* (101)-oriented Hg2SiS4 surface (space group I-42m), 15.1 Å film: HSEsol calculated smallest direct gap 2.750 eV
* Al, slab cut parallel to the (0001) plane, about 14 Å thick, with Ti for the outermost Al: PBEsol+SOC net moment 0.28 μB/atom
* SnFe2Ba3O9 (space group P4/mmm), neutral Ba vacancy (site 2 of 2), 30-atom cell: r²SCAN-L density of states within about 0.4 eV of the Fermi level 0.297 states/eV per atom, spin polarisation near the Fermi level -29.20 %, net spin moment of the cell 15.13 μB, largest spin moment on one atom 2.903 μB
* W2Ta3TiN6 (space group P3m1), P at the N position (site 4 of 6), 5.56% P: r2SCAN density of states within about 0.4 eV of the Fermi level 0.303 states/eV per atom, spin polarisation near the Fermi level -19.70 %, net spin moment of the cell 1.81 μB, largest spin moment on one atom 0.402 μB
* NiCo3Mo2Si6 (space group Pm): r2SCAN mean distance from Ni to its 8 nearest neighbours 2.365 Å, mean distance from Co to its 8 nearest neighbours 2.351 Å
* (100)-oriented Ga2Au2Ba surface (space group I4/mmm), 6.8 Å film: r2SCAN density of states within about 0.2 eV of the Fermi level 0.539 states/eV per atom
* Au3GaSn (space group P21/m), (001) surface, 8.6 Å film: r2SCAN density of states within about 0.2 eV of the Fermi level 0.385 states/eV per atom
* PdLi2I6 (space group P-31m): SCAN (remark: doubtful: it includes the strain energy of another functional's geometry) energy of formation -0.87 eV/atom
* Gd7O12 (space group R-3): N12 largest spin moment on one atom 6.710 μB
* (11-20)-oriented AuPt2Sr6 surface (space group P-31m), 3.7 Å film: PET-OMat-S (machine-learned potential) surface energy 0.55 J/m2
* Mn3RhTe8, neutral Rh antisite on the Mn site in a sheet, 36-atom cell: r2SCAN density of states within about 0.4 eV of the Fermi level 0.306 states/eV per atom, spin polarisation near the Fermi level 35.56 %, net spin moment of the cell 22.96 μB, largest spin moment on one atom 3.181 μB
* (110)-oriented Mn5Ta4Ti surface (space group P4/mmm), 4.3 Å film: PBEsol mean distance to the nearest neighbour 2.448 Å, distance between the film's outermost nuclei 2.207 Å, shortest distance between two atoms 2.431 Å
* ordered Sn0.4Si0.6 (space group I-4m2), neutral Si vacancy (site 3 of 3), 30-atom cell: PBEsol calculated gap between filled and empty levels 0.000 eV
* Mn2TiCrTe6 (space group R3), Sn substituting for Mn (next to 6 Te and 1 Ti), 1 in 8: PBEsol+DMFT largest lasting moment of a d shell in the paramagnet 3.540 μB, largest instantaneous moment of a d shell 3.692 μB
* CaZrFe4Si4 (space group P4/mmm): HSE12s density of states within about 0.4 eV of the Fermi level 0.337 states/eV per atom, spin polarisation near the Fermi level -22.17 %
* beta-KP2BiSe6, neutral Se vacancy (site 2 of 6), 40-atom cell, from the pure elements: HSE06 defect formation energy 0.75 eV
* Tl5F3Br2 (space group C2/m), S substituting for F (4-fold site), 1 in 9: DSH calculated widest gap near the Fermi level 1.012 eV, calculated gap between filled and empty levels 1.006 eV
* HfAuIn (space group P-6m2), (11-20) surface, 4.7 Å film: r²SCAN+rVV10 work function 4.56 eV
* (11-20)-oriented InNb4B2P surface (space group P-6m2), 4.9 Å film: PET-OMAD-S (machine-learned potential) surface energy 2.61 J/m2
* V2MoSi (space group Ama2), (110) surface, 3.8 Å film: PBEsol work function 4.17 eV
* (001)-oriented HfCu2S2Se surface (space group C2/m), 19.9 Å film: TM electron affinity 3.83 eV
* Ga2AlN2P (space group Imm2), neutral Al vacancy, 30-atom cell: mBEEF net spin moment of the cell 1 μB, largest spin moment on one atom 0.271 μB
* Bi2GaZr3Hf3 (space group P-62m): PBEsol (remark: without LO-TO splitting) top optical phonon 270 cm-1
* inverse spinel Ga2CuO4 (space group Imma), Si at the Ga position (4-fold site), 1 in 8: LDA+U net spin moment of the cell 3.041 μB, largest spin moment on one atom 0.640 μB